Computed values

Sc₂HfVO₆ (space group R3) by r2SCAN+U => Pugh's ratio B/G 2.27, longitudinal sound velocity 7.02 km s⁻¹, transverse speed of sound 3.69 km s⁻¹, average elastic wave velocity v_m 4.13 km s⁻¹, Debye temperature θ_D 541 K, minimum phonon thermal conductivity 1.5 W/m·K
VPd₂Cu (space group I4/mmm) by DFT (r2SCAN) => distance between the nearest palladium and copper atoms 2.68 Å, distance between the nearest vanadium and palladium atoms 2.68 Å
La2Pd4Pt2P (space group I4/mmm) by DFT (r2SCAN) => interband imaginary permittivity ε″ at 0.5 eV 21, interband imaginary permittivity ε″ at 0.75 eV 49, interband imaginary permittivity ε″ at 1 eV 32, interband imaginary permittivity ε″ at 1.25 eV 22, interband imaginary permittivity ε″ at 1.5 eV 18, interband imaginary permittivity ε″ at 2 eV 12
YSc₆Te₈ (space group Fm3̄m) by r2SCAN+rVV10 => mean atoms-in-molecules (AIM) basin volume for Y 16.2 Å3, mean atoms-in-molecules (AIM) basin volume for Sc 12.4 Å3, mean atoms-in-molecules (AIM) basin volume for Te 38.9 Å3
Mg₃Au₂Ga₄ (space group C2/m) by DFT (r2SCAN) => bulk resistivity times mean free path along the axis where the product is largest 17.2 ×10⁻¹⁶ Ω m²
ScVFe₂ (space group P4/mmm) by DFT (r2SCAN) (remark: metallic, and in good metals electrons carry most of the heat) => Pugh's ratio B/G 1.71, longitudinal sound velocity 5.36 km s⁻¹, transverse speed of sound 3.07 km s⁻¹, average elastic wave velocity v_m 3.41 km s⁻¹, Debye temperature θ_D 416 K, minimum phonon thermal conductivity 1.1 W/m·K
KZnPuS₃ (space group Cmcm) by r2SCAN+rVV10 => potassium electric field gradient (V_zz) 0.22 ×10²¹ V/m², EFG asymmetry (K) 0.78, magnitude of C_Q(K) 0.314 MHz, highest NQR transition frequency for K 0.172 MHz, zinc electric field gradient (V_zz) -4.66 ×10²¹ V/m², EFG asymmetry (Zn) 0.15
C₁₂H₁₃N₅O₅ (space group P2₁) by r2SCAN+rVV10 => mean atoms-in-molecules (AIM) basin volume for C 8.3 Å3, mean atoms-in-molecules (AIM) basin volume for H 3.6 Å3, mean atoms-in-molecules (AIM) basin volume for O 16.7 Å3, mean atoms-in-molecules (AIM) basin volume for N 15.1 Å3
Rb3PaNp3S8 (space group R-3m) by r2SCAN+rVV10 => mean atomic volume 30 Å³ per atom
NaV₆O₁₁ (space group Cmc2₁) by hybrid DFT (HSE06) => max abs(m) in V atomic spheres 1.50 Bohr magnetons
RbKNaBP₂ (space group C2/m) by r2SCAN+rVV10 => m_e* 1.30 m_0
DyCd3 (space group Cmcm) by DFT (r2SCAN) (remark: metallic, and in good metals electrons carry most of the heat) => Pugh's ratio B/G 2.44, longitudinal sound velocity 3.33 km s⁻¹, transverse speed of sound 1.71 km s⁻¹, average elastic wave velocity v_m 1.92 km s⁻¹, Debye temperature θ_D 200 K, minimum phonon thermal conductivity 0.46 W/m·K
RbNpV₂O₈ (space group C2/m) by DFT (r2SCAN) => enthalpy of formation -2.7 eV per atom
Sc₃Pd₂Zn₄ (space group C2/m) by DFT (r2SCAN) => distance between the nearest palladium and zinc atoms 2.53 Å, closest Zn–Zn contact distance 2.53 Å, distance between the nearest scandium and zinc atoms 2.77 Å
RbSr₂US₅ (space group Immm) by r2SCAN+rVV10 shifted to the HSE06 gap => long-wavelength refractive index 2.25, electronic dielectric constant 5.05, refractive index at a wavelength of 589 nm 2.49, optical anisotropy Δn in the long-wavelength limit 0.109, birefringence at a wavelength of 589 nm 0.088, absorption threshold for vertical transitions at α = 1 μm⁻¹ 2.23 eV
Cs₂Ni₂RhS₄ (space group Fmmm) by r2SCAN+rVV10 => distance between the nearest nickel and sulfur atoms 2.21 Å, distance between the nearest rhodium and sulfur atoms 2.33 Å, distance between the nearest cesium and sulfur atoms 3.41 Å
Ti₁₀Ge₃Sb₃ (space group P6̄2m) by DFT (r2SCAN) => germanium electric field gradient (V_zz) 8.63 ×10²¹ V/m², EFG asymmetry (Ge) 0.73, magnitude of C_Q(Ge) 40.9 MHz, highest NQR transition frequency for Ge 6.51 MHz, antimony electric field gradient (V_zz) -11.9 ×10²¹ V/m², EFG asymmetry (Sb) 0.84
YbCo₂Si₂ (space group I4/mmm) by DFT (r2SCAN) => shear elastic modulus 103 GPa, Young's modulus 249 GPa, Poisson's coefficient ν 0.21, crystallographic density D_x 8.08 g/cm³, K 141 GPa, universal anisotropy 0.12
PtTiO₄ (space group I4₁md) by DFT (r2SCAN) => energy above the convex hull 18 meV per atom, atomization energy per atom 5.58 eV per atom, crystallographic density D_x 7.94 g/cm³, formation enthalpy with spin-orbit coupling -1.972 eV per atom
Cu₅Zn₇Ga (space group Imm2) by DFT (r2SCAN) => bare plasma frequency ω_pl 5.18 eV, RMS Fermi velocity 8.93 ×10⁵ m/s, resistivity–mean free path product (ρλ) 18.0 ×10⁻¹⁶ Ω m², min. plasma freq. 4.67 eV, max. plasma freq. 5.84 eV, ρλ product along the best axis 15.0 ×10⁻¹⁶ Ω m²
LaRhIrGe₂ (space group I4̄m2) by DFT (r2SCAN) => electronic density of states N(E_F) with SO coupling 0.36 per eV per atom
La₃Ni₆Ga₂ (space group Im3̄m) by DFT (r2SCAN) => mean net atomic charge of La from Bader analysis 1.11 e, mean net atomic charge of Ni from Bader analysis -0.44 e, mean net atomic charge of Ga from Bader analysis -0.31 e
Sr₂Pd₃In (space group R3̄m) by DFT (r2SCAN) => hyperbolic spectral bandwidth Δ(ħω) 0.00 eV, average interband ε₂ between 800 and 2500 nm 36
Li₂NpSnBr₈ (space group P1̄) by r2SCAN+U => mean net atomic charge of Li from Bader analysis 0.90 e, mean net atomic charge of Np from Bader analysis 2.17 e, mean net atomic charge of Sn from Bader analysis 1.23 e, mean net atomic charge of Br from Bader analysis -0.65 e
Cd3MnBr8 (space group R-3m) by r2SCAN+U+rVV10 => energy above the convex hull 3 meV per atom, crystallographic density D_x 5.03 g/cm³
Pt6SnTe2 (space group I4mm) by DFT (r2SCAN) => interband imaginary permittivity ε″ at 3 eV 12, interband imaginary permittivity ε″ at 5 eV 7.1
Ti₅PtZn₂ (space group I4/mmm) by DFT (r2SCAN) => distance between the nearest titanium and platinum atoms 2.74 Å, closest Ti–Ti contact distance 2.74 Å, closest Zn–Zn contact distance 2.74 Å
ScPuF₆ (space group Fm3̄m) by r2SCAN shifted to the HSE06 gap => long-wavelength refractive index 1.41, electronic dielectric constant 2.00, refractive index at a wavelength of 589 nm 1.42, Abbe coefficient 65, absorption threshold for vertical transitions at α = 1 μm⁻¹ 4.31 eV, calculated energy difference ΔE (absorption onset minus band gap) 0.31 eV
SrZrNbIr₂ (space group I4̄m2) by DFT (r2SCAN) => D(E_F) 0.55 per eV per atom
copper molybdate (space group Cmcm) by hybrid DFT (HSE06) => max abs(m) in Cu atomic spheres 0.78 Bohr magnetons
Y₂Cu₃ZnGa₄ (space group P4̄m2) by DFT (r2SCAN) => bulk resistivity times mean free path along the axis where the product is largest 14.4 ×10⁻¹⁶ Ω m²
Fr2TlScCl6 (space group Fm-3m) by r2SCAN+rVV10 => energy above the convex hull 8 meV per atom, crystallographic density D_x 4.55 g/cm³, formation enthalpy with spin-orbit coupling -2.209 eV per atom